DFT results

* amorphous InGaZnO_x (In/Ga/Zn molar ratio 2/1/3), O atom (bonded to 1 In and 3 Ga; to 1 In and 2 Ga without the defect; 3.89 Å from the defect) at an O vacancy (charge 0; the missing O was bonded to 2 In and 1 Zn; nearest metals Zn at 1.3 Å, In at 2.1 Å, In at 2.2 Å, Ga at 2.9 Å and Ga at 3.0 Å): HSE06 on r2SCAN geometries (remark: such values missed their lab check; a learned potential made the glass) ¹⁷O quadrupolar coupling constant C_Q 2.88 MHz
* initial TS of water-driven Si–N bond breaking in Si(OH)3–NHSiH3 (silicon nitride cluster model) in aqueous solution, 2 further explicit waters, in pure water, associative path; at this point: Si-O forms and 2 H transfers: ωB97M-V/SMD//B3LYP-D4 Wiberg bond index (WBI) for the Si-N bond to the departing group 0.43, IAO-derived charge of the silicon center 1.84 e, IAO partial charge of the leaving nitrogen atom -0.93 e, WBI(Si–O, forming) 0.40
* hydroxylated wurtzite ZnO(0001), with 5.6 bridging OH per nm², surface Zn atom (bonded to 3 O, and to C of the adsorbate; 1.1 Å below the adsorbate-free surface's top heavy atom) beside intact adsorbed CO, coverage 0.92 per nm²: HSE06 ΔSCF on r2SCAN+rVV10 geometries (remark: the slab has an unscreened polarization field; the slab's own field lowers the top's lines by roughly 0.2 eV against the substrate's; a bond of the surface opens) XPS chemical shift of Zn 2p3/2 from the substrate component 0.09 eV
* amorphous In-Ga oxide (In:Ga = 1:5), Ga atom (bonded to 4 O; 3.71 Å from the defect) at an O vacancy (charge +2; the missing O was bonded to 1 In and 2 Ga; nearest metals Ga at 2.2 Å, Ga at 2.4 Å, Ga at 2.8 Å, Ga at 2.8 Å and In at 2.9 Å): HSE06 on r2SCAN geometries (remark: such values missed their lab check; a learned potential made the glass) NQCC C_Q for Ga-71 15.7 MHz
* Hf diffusion along the Σ5 (210)[001] symmetric tilt grain boundary in fcc Cu: DFT (r2SCAN) (remark: this method missed its lab check) energy penalty for substitutional occupancy by Hf relative to its most stable state there 0.29 eV, relative stability of the Hf_Cu–V_Cu pair (energy above the most stable Hf state there) 0.00 eV, energy of interstitial or interstitialcy Hf above the most favourable Hf configuration there 0.39 eV
* CH2OH* dissociation to CHOH* + H* at the (100) surface of rhodium: r2SCAN+rVV10//rev-vdW-DF2 (remark: the same calculation in rev-vdW-DF2 missed its lab check) transition-state energy relative to the adsorbed reactant 0.23 eV
* HfZrO4 in Pc, N–Ti defect pair (N_O–Ti_Hf), polar orthorhombic phase, Hf and Zr in alternate (001) planes, charge 0, spin 1/2, on the O site with 2 Hf and 1 Zr at a mean 2.11 Å, about C1 symmetry, nucleus: Zr with 6 O at 2.02 to 2.27 Å and 1 N at 2.29 Å, 2.29 Å from the atom with the most spin: hybrid DFT (HSE06) (remark: hardly checked against measurements for such a metal; this charge is never the stable one; the isotropic part is numerically unsure by about 3 MHz; the isotropic part lacks core polarization) ⁹¹Zr Fermi contact term A_iso 7.95 MHz
* clean Si(111) 2×2, adatom/rest-atom reconstructed, Mo atom (in ClMoO2; bonded to 2 O and Cl, and to Si of the surface) of reacted MoO2Cl2 (split into ClMoO2 (on Si) and Cl (on Si)), at a coverage of 0.65/nm²: PBEsol ΔSCF on r2SCAN+rVV10 geometries (remark: not checked against measurements; the real surface's full reconstruction is left out; other products may be lower; less sure, as electrons probably drifted into a level that the hole pulls down; about the mean of a spin-split line; less sure for a transition metal in a compound) Mo 3d5/2 CLS (reference: Mo bonded to 2 O and 2 Cl in MoO2Cl2 gas) -5.38 eV
* the gas-phase oxidative addition IrH(PF3)3 + SiH2Cl2 → IrH(SiH2Cl)Cl(PF3)3: transition-state theory with Eckart tunneling on r2SCAN-D4//ωB97X-D3(BJ) (remark: the same calculation in ωB97M-V missed its lab check on rates; may be far slower at low pressure) common logarithm of the high-pressure limiting rate coefficient in cm³ molecule⁻¹ s⁻¹ at 100 °C -18.5, common logarithm of the high-pressure limiting rate coefficient in cm³ molecule⁻¹ s⁻¹ at 200 °C -18.0, common logarithm of the high-pressure limiting rate coefficient in cm³ molecule⁻¹ s⁻¹ at 300 °C -17.7, common logarithm of the high-pressure limiting rate coefficient in cm³ molecule⁻¹ s⁻¹ at 400 °C -17.5
* penetration of atomic phosphorus into the silicon-terminated (112) surface of tetragonal-phase WSi2, 1.2 P/nm², most stable surface site → most stable subsurface site within the top 2.15 Å: rev-vdW-DF2 (remark: not checked against measurements; the saddle leads to a state with a displaced host atom) overall activation barrier Ea (not ZPE-corrected) 4.53 eV
* the reaction Ni(acac)2* → Ni(acac)* + acac* on Al/Ni-terminated NiAl(110) precovered with 4.9 C2H5 per nm², 1.64 nm² cell, acac: acetylacetonate: RPBE//rev-vdW-DF2 (remark: the layer rearranges into a higher form than its reference, and a lower one may exist; getting through the layer probably has a higher barrier; DFT didn't follow the whole path) ETS relative to the gas-phase reactant 2.91 eV
* amorphous In-Ga mixed oxide with a molar In-to-Ga ratio of 1:2, Ga atom (bonded to 5 O; 2.99 Å from the defect) at an O vacancy (charge +2; the missing O was bonded to 1 In and 2 Ga; nearest metals Ga at 1.7 Å, Ga at 2.0 Å, In at 2.5 Å, Ga at 3.0 Å and Ga at 3.0 Å): LAK on r2SCAN geometries (remark: such values missed their lab check; a learned potential made the glass) NQCC C_Q for Ga-71 8.5 MHz
* TiTaN2 in I41/amd, Mg interstitial (Mg_i), chemically ordered alloy: DFT (r2SCAN) (remark: not checked against measurements; a lower, disordered structure isn't counted; it pushes an atom of Ti off its site) dissolution energy of Mg, referenced to bulk Mg 7.41 eV
* bare MgO(100) surface with no adsorbates, band of the rock of CH3 bonded to Si (the highest in wavenumber of 3 such; 2 modes per cell) at the reacting site after the step SiMe3(NMe2) → SiMe3* + NMe2*, A_cell = 1.4 nm²: r2SCAN+rVV10 (remark: such values missed their lab check in r2SCAN+rVV10; the product may have lower forms) intensity-weighted mean harmonic frequency 851 cm^-1, ω_harm (D in place of H) 756 cm^-1
* reaction Ru(dmbd)(CO)3* → Ru(CH3C(CH)C(CH2)CH3)(CO)3* + H* on Ru(0001) precovered with 10.1 H per nm², 1.59 nm² cell, dmbd: 2,3-dimethylbutadiene: harmonic transition-state theory on optB88-vdW//rev-vdW-DF2 (remark: the same calculation in rev-vdW-DF2 missed its lab check on clean surfaces' barriers; a ligand is bound by another atom than usual; the search may have missed a lower arrangement of the layer; may be too fast, as any rise to the separated fragments isn't counted) lg(k_fwd/s⁻¹) at 200 °C 6.8, lg(k_fwd/s⁻¹) at 300 °C 8.0, lg(k_fwd/s⁻¹) at 400 °C 8.8
* OsAl in Pm-3m, vacancy-mediated migration of Re, Re on an Os site next to an Os vacancy, the lowest-energy complex having Re shifted to Al's site, μ limits set by elemental references or spontaneous vacancies, other phases excluded: DFT (r2SCAN) (remark: this method missed its lab check; an upper bound; diffusion in real samples may be far faster) diffusion activation energy at the equilibrium vacancy concentration under Os-rich conditions 4.20 eV, diffusion activation energy at the equilibrium vacancy concentration under Al-rich conditions 3.31 eV
* (0001) surface of α-Al2O3, hydroxylated with 15.3 bridging OH per nm², reaction O-H* + O-Al(OiPr)2* → (O)2Al(OiPr)* + iPrOH (later ligand exchange; following O-H* + Al(OiPr)3 → O-Al(OiPr)2* + iPrOH; the grafted Al is bonded to one O and two OH of the surface), lateral cell size 1.37 nm²: r2SCAN+rVV10 theoretical band gap of the thin slab before the reaction step (surface states included) 4.80 eV, theoretical band gap of the thin slab at the transition state (surface states included) 5.00 eV, theoretical thin-slab band gap including surface states after the reaction and removal of any gaseous product 4.99 eV
* TaC in Fm-3m, free-standing 0.22 nm thick (100) film, 1 monolayer: RPBE on rescaled r2SCAN geometries Fermi-level DOS per atom 0.440 states/(eV atom)
* gas-phase dissociative electron attachment e⁻ + Cu(nacnac)(SMe2) → Cu(SMe2) + nacnac⁻, nacnac: N,N'-dimethyl-2,4-pentanediiminato: ωB97M-V//ωB97X-D3(BJ) (remark: not checked against measurements) thermochemical threshold at 0 K 2.25 eV
* CH3I/MoSi2(110) (tetragonal phase, Mo/Si-terminated): optB88-vdW//rev-vdW-DF2 (remark: the same calculation in rev-vdW-DF2 missed its lab check on binding energies) adsorption Gibbs free energy ΔG_ads(T, p) at T = 200 °C and p = 10 Pa, harmonic approximation 0.09 eV, adsorption Gibbs free energy ΔG_ads(T, p) at T = 300 °C and p = 10 Pa, harmonic approximation 0.31 eV, adsorption Gibbs free energy ΔG_ads(T, p) at T = 400 °C and p = 10 Pa, harmonic approximation 0.53 eV
* polar orthorhombic HfO2 in Pca21, F–Sc defect pair (F_O–Sc_Hf), charge -1, spin 1/2, on the O site with 3 Hf at a mean 2.10 Å, about C1 symmetry, nucleus: Hf with 7 O at 2.06 to 2.25 Å, 3.44 Å from the atom with the most spin: hybrid DFT (HSE06) (remark: this charge is never the stable one; the electron may be partly the host's own) site spin magnetisation (Voronoi-cell integration) 0.061 electrons, integrated p spin density inside the atomic PAW sphere 0.001 electrons, atomic d spin population ρd (PAW sphere) 0.050 electrons
* regular Si-Si bond with added OH near the interface of Si4O5N2 on Si(001), at a depth of 1.0 Å in the Si from interface 1: hybrid DFT (HSE06) (remark: one site in one model; a lower structure may be missing; not checked against measurements) reaction energy for passivation exchanging atoms with gas-phase O2 and H2, Fermi level at mid-gap of Si, exothermic negative -3.45 eV, H2O passivation energy E_pass with 1/2 H2 evolved (EF = Ev + Eg/2 of Si, exothermic if negative) -0.83 eV
* amorphous ZrF4, ligand transfer F* + TiCl4 → Cl* + TiFCl3, which hands Cl to a top Zr atom (originally bonded to 6 F), 1.39 nm² cell: ωB97M-V//r2SCAN+rVV10 (remark: not checked against measurements; one site of one small amorphous model) adsorption energy of the unreacted molecule (negative = exothermic) -0.54 eV, ΔE (separated reactants → separated products) 0.04 eV, energy of reaction from the isolated reactants to the adsorbed products, without desorption -0.61 eV, desorption energy (E_des) of the gas-phase product 0.65 eV
* Al(CH3CH(CH2)CH3)3Cl adsorbed on Al-terminated Ni2Al3(10-11): rev-vdW-DF2 (remark: this method missed its lab check) ΔE_form (ref. Al(s), CH4(g), HCl(g), H2(g)) 4.44 eV